O vacancy with 2 neighboring O replaced by 2 N, near the a-SiO2/a-InGaZnO4 interface, at a depth of 0.3 Å in amorphous SiO2 from interface 1
functional: HISS
remark: one site in one model; shallow levels aren't counted; involves a charge at which two N have bonded as N2 or its anion; the defect moves or rebonds away from this site; includes a wider rearrangement of the stack
stable charge with the Fermi level at the VBM of amorphous InGaZnO4: 6 e
stable charge with the Fermi level at the CBM of amorphous InGaZnO4: 0.00 e

a-InGaO (In:Ga = 1:1), O atom (neighbours In at 2.06 Å (which has 5 O), In at 2.10 Å (5 O), In at 2.17 Å (5 O); 2.94 Å from the defect) at interstitial H (charge -1; as H on metal; nearest metals In at 1.8 Å, In at 2.0 Å, Ga at 3.1 Å, Ga at 3.5 Å and Ga at 3.7 Å)
functional: HSE06 on r²SCAN geometries
remark: such values missed their lab check; a learned potential made the glass; usually not the lowest form at this charge
quadrupole coupling C_Q of ¹⁷O: 3.98 MHz
field-gradient asymmetry η: 0.62

Ti2AlC [P63/mmc], interstitial P, most stable site, P next to 3 Al and 6 Ti
functional: DFT-r2SCAN
remark: rough, from a coarse k-mesh
relaxation volume: 2.4 Å³

non-crystalline In–Ga–Zn oxide with [In]:[Ga]:[Zn] = 3:1:1, O atom (bonded to 1 In, 1 Ga and 1 Zn; 2.96 Å from the defect) at an O vacancy (charge +2; the missing O was bonded to 1 In, 1 Ga and 1 Zn; nearest metals In at 2.1 Å, Ga at 2.1 Å, Zn at 2.4 Å, In at 3.2 Å and Ga at 3.3 Å)
functional: DFT-r2SCAN
remark: not checked against measurements; a learned potential made the glass; without the cell's charged background, about 0.2 eV higher per unit of positive charge; with the core hole its sign may differ
initial-state O 1s binding-energy shift (relative to its element's mean in the defect-free film): -0.16 eV
initial-state O 1s binding-energy shift (relative to the same atom without the defect): 0.05 eV

the gas-phase protolysis AlCl2F + HCl → AlCl3 + HF
functional: ωB97X-D3(BJ)
Al-F distance (reacting bond in the first reactant): 1.64 Å
Al-F Mayer bond order (reacting bond in the first reactant): 1.15
Hirshfeld charge on the Al in the first reactant: 0.64 e
H-Cl distance (reacting bond in the second reactant): 1.28 Å
H-Cl Mayer bond order (reacting bond in the second reactant): 0.99

Nd-doped polar orthorhombic ZrO2 (Pca2₁) with Nd on 6.25% of cation sites and charge-compensating vacancies on 1.56% of O sites, in-plane lattice fixed to the polar phase's (001) plane at -2% biaxial strain, most stable orientation of this phase, one Zr30Nd2O63 special quasirandom structure
functional: DFT-PBEsol
remark: not checked against measurements
energy relative to the polar Pca21 film: -22.4 meV per formula unit

a-GaZnO (Ga:Zn = 5:1), O atom (bonded to 2 Ga and 1 Zn; 3.60 Å from the defect) at interstitial H (charge +1; as a hydroxyl; nearest metals Ga at 2.4 Å, Ga at 2.4 Å, Ga at 2.8 Å, Ga at 3.0 Å and Ga at 3.1 Å)
functional: DFT-r2SCAN
remark: not checked against measurements; a learned potential made the glass; without the cell's charged background, about 0.2 eV higher per unit of positive charge; with the core hole its sign may differ
initial-state O 1s binding-energy shift (relative to its element's mean in the defect-free film): -0.13 eV
initial-state O 1s binding-energy shift (relative to the same atom without the defect): 0.26 eV

H-terminated Si0.5Ge0.5(100)-(2×1) (one H per dimer atom), N atom (bonded to H, and to Si of the surface) of intact adsorbed NH, adsorbed at a surface density of 0.82 × 10¹⁴ per cm²
functional: HSE06 ΔSCF on r²SCAN+rVV10 geometries
remark: not checked against measurements; one random arrangement of the alloy; at best metastable, as a reacted form is lower; a bond of the surface opens
core-level N 1s binding-energy shift (relative to N bonded to 3 H in gaseous NH3): -5.00 eV